We ran DFT (r2SCAN) on V_O near the a-Al₂O₃/a-SiO₂ interface (5.2 Å into the amorphous Al2O3 from interface 1) (remark: one site in one model; a metastable level in HSE06; includes a wider rearrangement of the stack; the carrier is trapped on other atoms nearby; the same calculation in HSE06 missed its lab check) and found that its transition level above valence band of amorphous Al2O3 (+1/0) is 3.36 eV.